| crystal | symmetry | theory | electrons per atom (filled shells, Pd 4d) | band centre from the Fermi level (filled shells, Pd 4d) [eV] | electrons per atom (filled shells, Ga 4s) | band centre from the Fermi level (filled shells, Ga 4s) [eV] | electrons per atom (filled shells, Ga 4p) | band centre from the Fermi level (filled shells, Ga 4p) [eV] |
|---|---|---|---|---|---|---|---|---|
| rhombohedral Ga3Pd4Si | R3, #146 | r2SCAN | 9.3 | -4.13 | 1.1 | -7.29 | 2.1 | -4.55 |